{"compound": "L12 VIr3", "system": "(111) face, 8.8 Å film", "method": "PBEsol", "mean distance to the closest neighbouring atom [angstrom]": 2.544, "slab thickness between the outermost nuclei [angstrom]": 6.482, "smallest interatomic separation [angstrom]": 2.513}
{"compound": "Al4C2Si", "space_group": "R-3m", "system": "(11-20) face, 3.6 Å film", "method": "vdW-DF-cx", "electron affinity (EA) [eV]": 3.65}
{"compound": "Mg2H2O3", "space_group": "P-3m1", "system": "sheet, 2 layers", "method": "HSE06@PBE", "calculated minimum direct energy gap [eV]": 4.310}
{"compound": "CaZnF4", "space_group": "I41/a", "method": "r2SCAN", "a-axis length [angstrom]": 5.267, "c-axis length [angstrom]": 10.99, "density ρ [g/cm³]": 3.953, "mean distance to the closest neighbouring atom [angstrom]": 2.000, "smallest interatomic separation [angstrom]": 1.934, "measured": "a = 5.323, c = 11.012 Å (scheelite type)"}
{"compound": "CoRu2Al3", "space_group": "P-3m1", "method": "PW91", "remark": "doubtful: it includes the strain energy of another functional's geometry", "ΔE_mix vs. Pm-3m RuAl and Pm-3m CoAl [meV per atom]": -4.815}
{"compound": "Ti5NbRu6", "space_group": "I4/mmm", "system": "neutral antisite Ti on the Ru sublattice (next to 2 Nb and 6 Ti), 24-atom cell, from the pure elements", "method": "r2SCAN", "formation energy [eV]": 1.32}
{"compound": "Ga6N3P2As", "space_group": "P3m1", "method": "PET-MAD-S 1.6 (machine-learned potential)", "ΔEf [eV/atom]": -0.28}
{"compound": "ε-FeSi", "space_group": "P213", "system": "(001) face, 8.8 Å film", "method": "PBE", "remark": "doubtful: it includes the strain energy of another functional's geometry", "specific surface energy [J/m^2]": 2.35}
{"compound": "ordered Sn0.25Si0.25Ge0.5", "space_group": "P-4m2", "system": "Ga incorporated on the Si sublattice, 12.5% Ga", "method": "PBE", "remark": "doubtful", "average DOS within approximately ±0.4 eV of the Fermi level [states/eV per atom]": 0.127}
{"compound": "Zr2Ni", "space_group": "I4/mcm", "system": "(101) surface, 6.0 Å film", "method": "PBE", "E_vac − EF [eV]": 2.93}
{"compound": "B2 IrAl", "system": "Fe incorporated on the Al sublattice, 1 in 16", "method": "RPBE", "remark": "doubtful: it includes the strain energy of another functional's geometry", "energy of substitution [eV]": 1.77}
{"compound": "Mg3FeF8", "space_group": "Cmmm", "system": "neutral F vacancy defect (site 1 of 3), 24-atom cell", "method": "PBE", "total magnetization of the cell [Bohr magnetons]": 7, "max. atomic spin moment ms [Bohr magnetons]": 3.827}
{"compound": "CoCu2", "space_group": "I4/mmm", "system": "(001) face, 22.5 Å film", "method": "RPBE", "remark": "doubtful: it includes the strain energy of another functional's geometry", "specific surface energy [J/m^2]": 1.26}
{"compound": "LiPdGaCl6", "space_group": "P-31c", "method": "PBEsol", "a-axis length [angstrom]": 6.089, "c-axis length [angstrom]": 10.94}
{"compound": "ZrSnS3Se", "space_group": "P3m1", "system": "neutral S vacancy defect (site 2 of 3), 24-atom cell", "method": "B3LYP", "calculated largest energy gap near the Fermi level [eV]": 1.645, "calculated ε(lowest unoccupied) − ε(highest occupied) [eV]": 1.645}
{"compound": "ordered ScGe2In0.5Ga0.5Te5", "space_group": "P3m1", "method": "r²SCAN+rVV10", "ΔEf [eV/atom]": -0.47}